## cerussite (PbCO3)
PBE0 results
computed band gap Eg: 5.6 eV
experimental value: band gap = 4.4 eV

## Na2In2SiS6 in Cc, with r2SCAN cell and atomic positions
r2SCAN0 results
computed band gap Eg: 4.4 eV
experimental value: band gap = 3.27 eV (monoclinic)